Computed values

* Hg3AsSe4I (space group P63mc), +3.38% shear strain between [1-100] and [11-20]: PBE+D3(BJ) avg. NN distance rNN 2.594 Å, shortest Se nearest-neighbour distance 2.435 Å, maximum distance from Se to its first-shell neighbors 2.694 Å
* chalcopyrite CuAlSe2 (space group I-42d), +3% biaxial strain in the (001) plane, other dimensions held: GGA-PBEsol avg. NN distance rNN 2.450 Å, shortest Cu nearest-neighbour distance 2.450 Å, maximum distance from Cu to its first-shell neighbors 2.450 Å
* Sn2SiGeO8 (space group #47), [100] axis strained by +1%, remaining dimensions unchanged: r²SCAN avg. NN distance rNN 1.908 Å, shortest Sn nearest-neighbour distance 1.972 Å, maximum distance from Sn to its first-shell neighbors 2.064 Å
* Fe2Pd3Ag3 (space group #99), at the lattice parameters of Fe2Co3Ag3: GGA-PBE avg. NN distance rNN 2.636 Å, mean distance between the Pd site and its first-shell neighbors 2.670 Å
* Sb3AsSe3 (space group R3m), on the lattice of Tl3AsSe3: GGA-PBEsol avg. NN distance rNN 2.489 Å, average Sb-site bond length (14 nearest neighbors) 3.670 Å
* BaLaCuBO5 (space group #100), shear strain of +4.5% between the [001] and [100] directions: r²SCAN avg. NN distance rNN 1.850 Å, shortest O nearest-neighbour distance 1.381 Å, maximum distance from O to its first-shell neighbors 1.985 Å
* Pd2GeSi (space group #26), shear strain of +2.25% between the [001] and [010] directions: GGA-PBE avg. NN distance rNN 2.478 Å, shortest Ge nearest-neighbour distance 2.498 Å, maximum distance from Ge to its first-shell neighbors 2.903 Å
* double perovskite Rb2AgSbBr6, at the lattice parameters of K2AgSbBr6: r²SCAN avg. NN distance rNN 3.011 Å, average Rb-site bond length (12 nearest neighbors) 3.935 Å
* Na2HgI4 (space group #82), under biaxial strain of +2% in the (001) plane, other dimensions fixed: r²SCAN avg. NN distance rNN 2.919 Å, shortest Na nearest-neighbour distance 3.084 Å, maximum distance from Na to its first-shell neighbors 3.117 Å
* InGaScAlO6 (space group #146), [0001] axis strained by +1%, remaining dimensions unchanged: GGA-PBEsol avg. NN distance rNN 1.972 Å, shortest Ga nearest-neighbour distance 1.969 Å, maximum distance from Ga to its first-shell neighbors 2.123 Å
* SrCa3Si8 (space group C222), -3.6% uniaxial strain along [010], other dimensions held: r²SCAN avg. NN distance rNN 2.525 Å, shortest Sr nearest-neighbour distance 3.083 Å, maximum distance from Sr to its first-shell neighbors 3.268 Å
* TiMoRh3Co3 (space group #99), under biaxial strain of +1.6% in the (001) plane, other dimensions fixed: GGA-PBEsol avg. NN distance rNN 2.558 Å, shortest Mo nearest-neighbour distance 2.488 Å, maximum distance from Mo to its first-shell neighbors 2.649 Å
* NiFe (space group R-3m), +2% uniaxial strain along [11-20], other dimensions held: GGA-PBEsol avg. NN distance rNN 2.481 Å, shortest Fe nearest-neighbour distance 2.481 Å, maximum distance from Fe to its first-shell neighbors 2.518 Å
* Sc3AlC (space group Pm-3m), on the lattice of Ti3AlC: GGA-PBEsol avg. NN distance rNN 2.242 Å, average Sc-site bond length (2 nearest neighbors) 2.071 Å
* FeCoNi2 (space group #25), under biaxial strain of +2.4% in the (100) plane, other dimensions fixed: GGA-PBEsol avg. NN distance rNN 2.476 Å, shortest Ni nearest-neighbour distance 2.477 Å, maximum distance from Ni to its first-shell neighbors 2.554 Å
* A15 Mo3Si (space group #223), shear strain of +4.5% between the [110] and [001] directions: GGA-PBEsol avg. NN distance rNN 2.495 Å, shortest Mo nearest-neighbour distance 2.432 Å, maximum distance from Mo to its first-shell neighbors 3.037 Å